formula & symmetry & method & net spin moment [μB per atom] \\
\hline
PtAu$_2$O$_5$ & #2 & DFT-r2SCAN & 0.0 \\
W2MoO7 & P1 & r2SCAN+U+rVV10 & 0.0 \\
Li$_4$HfF$_8$ & #62 & DFT-r2SCAN & 0.0 \\
Cu$_2$Hf$_2$O$_5$ & #14 & DFT-r2SCAN & 0.0 \\